Calculated properties

the reaction IrH(PF3)2* → Ir(PF3)2* + H* on Si-terminated IrSi(011) (axes b < a < c) / rev-vdW-DF2 / Ir-H bond length in the transition state (breaking bond) 2.29 Å / magnitude of the TS imaginary frequency with the slab atoms held fixed 384 1/cm / q_Bader(ads) at the TS -0.53 e / ZPE correction to the forward barrier -0.04 eV